crystal  system  method  result
reactant complex of the gas-phase ligand exchange Rh(acac)(cod) + AlH(CH3)2 → RhH(cod) + Al(acac)(CH3)2  singlet; acac: acetylacetonate, cod: 1,5-cyclooctadiene  ωB97X-D3(BJ)  Al-O distance (bond that the reaction forms) 1.96 Å; Al-O Mayer bond order (bond that the reaction forms) 0.41
product complex of the gas-phase ligand exchange Rh(hfac)(CO)2 + AlCl3 → RhCl(CO)2 + Al(hfac)Cl2  singlet; hfac: hexafluoroacetylacetonate  ωB97X-D3(BJ)  Al-O distance (bond that the reaction forms) 1.85 Å; Al-O Mayer bond order (bond that the reaction forms) 1.36
product complex of the gas-phase ligand exchange Ir(hfac)(CO)2 + AlCl3 → IrCl(CO)2 + Al(hfac)Cl2  singlet; hfac: hexafluoroacetylacetonate  ωB97X-D3(BJ)  Al-O distance (bond that the reaction forms) 1.84 Å; Al-O Mayer bond order (bond that the reaction forms) 1.38
intermediate of the gas-phase ligand exchange Ru(acac)2(CO)2 + AlH3 → RuH(acac)(CO)2 + AlH2(acac)  singlet, with both the old and the new bonds; acac: acetylacetonate  ωB97X-D3(BJ)  Al-O distance (bond that the reaction forms) 1.80 Å; Al-O Mayer bond order (bond that the reaction forms) 0.79
intermediate of the gas-phase ligand exchange Ir(acac)(cod) + Al(CH3)3 → Ir(CH3)(cod) + Al(acac)(CH3)2  singlet, with both the old and the new bonds; acac: acetylacetonate, cod: 1,5-cyclooctadiene  ωB97X-D3(BJ)  Al-O distance (bond that the reaction forms) 1.85 Å; Al-O Mayer bond order (bond that the reaction forms) 0.70
the gas-phase protolysis Al(CH3CH(CH3)O)(CH3)2 + CH3CH2OH → Al(CH3CH2O)(CH3)2 + CH3CH(CH3)OH  -  ωB97X-D3(BJ)  Al-O distance (reacting bond in the first reactant) 1.70 Å; Al-O Mayer bond order (reacting bond in the first reactant) 1.14; Hirshfeld charge on the Al in the first reactant 0.61 e; H-O distance (reacting bond in the second reactant) 0.96 Å; H-O Mayer bond order (reacting bond in the second reactant) 0.98